Computed values

When BaCu2GeTe4 (P3121) (temperature: 300) is calculated with Boltzmann equation in r2SCAN+rVV10, the r2SCAN BTE lattice thermal conductivity at 300 K, averaged over x, y and z is 1.04 W/m-K, the lowest directional κ_L at 300 K (r2SCAN, phonon BTE) is 1.03 W/m-K, the highest-to-lowest directional ratio of lattice thermal conductivity κ_l at 300 K obtained by solving the BTE with r2SCAN force constants is 1.02, the mean phonon Γ/ω at 300 K (r2SCAN BTE) is 2.85 % and the r2SCAN BTE coherent share of κ_lat at 300 K is 16.13 %. We ran Boltzmann equation in r2SCAN+rVV10 on BaAgP (P63/mmc) (temperature: 300) and found that its r2SCAN BTE lattice thermal conductivity at 300 K, averaged over x, y and z is 4.33 W/m-K, its lowest directional κ_L at 300 K (r2SCAN, phonon BTE) is 4.30 W/m-K, its highest-to-lowest directional ratio of lattice thermal conductivity κ_l at 300 K obtained by solving the BTE with r2SCAN force constants is 1.02, its mean phonon Γ/ω at 300 K (r2SCAN BTE) is 1.24 % and its r2SCAN BTE coherent share of κ_lat at 300 K is 2.04 %.